{"formula": "Fe2NiAs", "sg": "I4/mmm", "case": "(100)-oriented surface, 3.5 Å thick film", "xc": "DFT (r2SCAN)", "specific surface energy [J m⁻²]": 1.51}
{"formula": "SrSiO3", "sg": "Pna21", "case": "(010) surface, 5.6 Å film", "xc": "optB86b-vdW", "remark": "doubtful: it includes the strain energy of another functional's geometry", "specific surface energy [J m⁻²]": 0.68}
{"formula": "Ti3MoCu2", "sg": "P4/mmm", "case": "(101)-oriented surface, 11.8 Å thick film", "xc": "vdW-DF3-opt1", "remark": "doubtful: it includes the strain energy of another functional's geometry", "specific surface energy [J m⁻²]": 2.49}
{"formula": "MnFe3Ni", "sg": "I4mm", "case": "(110)-oriented surface, 3.9 Å thick film", "xc": "PET-OMat-S (machine-learned potential)", "specific surface energy [J m⁻²]": 2.25}
{"formula": "MgLa2Y", "sg": "C2/m", "case": "(100)-oriented surface, 7.8 Å thick film", "xc": "hybrid DFT (HSE06)", "remark": "doubtful: it includes the strain energy of another functional's geometry", "specific surface energy [J m⁻²]": 0.81}
{"formula": "ZrTaC2", "sg": "C2/m", "case": "(010)-oriented surface, 8.0 Å thick film", "xc": "MACE-MPA-0 (machine-learned potential)", "specific surface energy [J m⁻²]": 3.00}
{"formula": "CaHgBr2", "sg": "R-3m", "case": "(11-20)-oriented surface, 4.1 Å thick film", "xc": "PET-OMat-S (machine-learned potential)", "specific surface energy [J m⁻²]": 0.12}
{"formula": "Pt4In", "sg": "I4/m", "case": "(100) surface, 9.4 Å film", "xc": "DFT-PBEsol", "specific surface energy [J m⁻²]": 1.80}